First-principles data

According to DFT-HSE06, AgAuO₁₆P₄Rh₂ (space group C2/m) has a theoretical VBM–CBM gap of 0.0 eV.